Calculated properties

When monoclinic Bi₂In₂Sb₂S₉ (C2/m) is calculated with r2SCAN+D3(BJ), the enthalpy of formation is -0.53 eV atom⁻¹.
When Fe6Cu3PdNi2 (P4/mmm) is calculated with SevenNet-0 (machine-learned potential), the enthalpy of formation is 0.08 eV atom⁻¹.
We ran r2SCAN meta-GGA on monoclinic silver cadmium aluminum selenide (AgCd₂AlSe₄) (Cm) and found that its enthalpy of formation is -0.69 eV atom⁻¹.
We ran WC on monoclinic Li₂HfSSe₂ (C2/m) and found that its enthalpy of formation is -1.32 eV atom⁻¹.